DFT results

According to DFT (PBEsol), Co2PtNi4 (space group Imm2) has a ΔE_f of -0.01 eV atom⁻¹.
At the HSE06+D3 level, TiAs2O6F2 (space group P-3m1) shows an electron effective mass m* of 0.97 m_e.